Computed values

Cs₂NaFeCl₆ (space group R3m, no. 160) | r2SCAN+U+rVV10 | net moment 0.00 μB per atom
LaCrN₂ (space group Fdd2, no. 43) | r2SCAN meta-GGA | density 6.41 g/cm³ | energy above competing phases 246 meV/atom | cohesive energy 5.20 eV/atom | states at Fermi level 0.23 per eV per atom
CeAgSb2 (space group P4/nmm) | DFT (PBE) | energy of formation -0.67 eV per atom
CsYSe₂ (space group P6₃/mmc, no. 194) | DFT (PBE) | volume 32.9 Å³ per atom